crystal & symmetry & method & mean electron mass [electron masses] \\
\hline
ScSb5Se3Te6 & Cm & r²SCAN & 0.24 \\
BeZn$_{2}$Hg$_{2}$Te$_{5}$ & Pm & PBEsol & 0.05 \\